Simulation summary

DFT-r2SCAN predicts that quartz (SiO$_2$) (space group P3$_2$21) (remark: doubtful: it includes the strain energy of another functional's geometry) has an energy relative to anatase of -207.5 meV/atom.